DFT results

GeV4Se8 [I-4m2], neutral V vacancy, V-rich by r2SCAN (remark: ends as Ge on V's site, 4.4 Å from a vacancy of Ge) -> total magnetic moment change ΔM -3.5 μB
SrCa$_2$Pd$_2$Pt$_7$ [R$\bar{3}$m], neutral vacancy on the strontium sublattice, Sr-rich by r2SCAN (remark: ends as Ca on Sr's site beside a vacancy of Ca) -> total magnetic moment change ΔM 0.0 μB
Ti$_2$V$_2$C$_3$ [C2/m], neutral vacancy on the titanium sublattice, Ti-rich by r2SCAN (remark: ends as V on Ti's site beside a vacancy of V) -> total magnetic moment change ΔM 0.0 μB
ordered In$_{0.875}$Ga$_{0.125}$P [F$\bar{4}$3m], neutral vacancy on the indium sublattice, Wyckoff 4a, (x, y, z) = (0, 0, 0), In-rich chemical potentials by r2SCAN+rVV10 (remark: ends as P on In's site beside a vacancy of P) -> total magnetic moment change ΔM 1 μB
Mg$_2$PtSi [P6$_3$/mmc], neutral vacancy on the platinum sublattice, Pt-rich by r2SCAN (remark: ends as another defect, in which one Si atom has moved into the empty site) -> total magnetic moment change ΔM 0.0 μB
Co2NiIrAl4 [R-3m], V_{Ni}^{×} center, Ni-rich by r2SCAN (remark: ends as Co on Ni's site beside a vacancy of Co) -> total magnetic moment change ΔM 1.8 μB
Ti$_2$AlC [R$\bar{3}$m], neutral vacancy on the titanium sublattice, Ti-rich by r2SCAN (remark: ends as Al on Ti's site beside a vacancy of Al) -> total magnetic moment change ΔM 0.0 μB
YScO$_3$ [P6$_3$cm], neutral vacancy on the yttrium sublattice, 4b site (1/3, 2/3, 0.04), Y-rich conditions by r2SCAN (remark: ends as another defect, in which one Sc atom has moved into the empty site) -> total magnetic moment change ΔM 1 μB
ordered In$_{0.75}$Ga$_{0.25}$P [P$\bar{4}$3m], neutral vacancy on the gallium sublattice, Ga-rich by r2SCAN (remark: ends as P on Ga's site beside a vacancy of P) -> total magnetic moment change ΔM 0.9 μB
HfTi$_5$N$_5$ [C2/m], neutral vacancy on the hafnium sublattice, Hf-rich by r2SCAN (remark: ends as Ti on Hf's site beside a vacancy of Ti) -> total magnetic moment change ΔM 0.0 μB
chalcopyrite CuGaS$_2$, neutral vacancy on the gallium sublattice, Ga-rich by r2SCAN (remark: ends as Cu on Ga's site beside a vacancy of Cu) -> total magnetic moment change ΔM 0.8 μB
CaCuSn [Imm2], neutral vacancy on the tin sublattice, Wyck. 4d, frac. coords [0, 0.1, 0.71], Sn-rich regime by r2SCAN (remark: ends as Cu on Sn's site beside a vacancy of Cu) -> total magnetic moment change ΔM 0.0 μB